DFT results

With PBEsol, we obtain for a Sb_{Ga} center in rhombohedral ZnInGaO4 (space group R3m) (ordered host, defect in charge state +2) (remark: its small supercell probably lowers the symmetry) an on-site IFC of Sb (isotropic) of 38.0 eV/Å².